First-principles data

compound  symmetry  method  average electron effective mass [m0]
CaInVCl6  P312  r2SCAN+U+rVV10  18.00
orthorhombic Ca₃C₃Cl₂  #63  r2SCAN meta-GGA  0.71